Calculated properties

pristine (100) surface of TiN, reaction AlH3(NMe3) → AlH3* + NMe3* (AlH3(NMe3) = trihydrido(trimethylamine)aluminium) at a full inhibitor layer of butanethiol (bound by BuSH → C4H9S* + ½ H2; 5.6 per nm²), 1.78 nm² supercell, gas pressure 10 Pa
functional: transition-state theory on rev-vdW-DF2//r²SCAN+rVV10
remark: not checked against measurements; from a constrained structure, not a true saddle; the inhibitors move aside, over an unknown barrier; the reference layer relaxed to a lower form; with estimated vibrations
log10(k/s⁻¹) from the adsorbed state at 250 °C: -33.8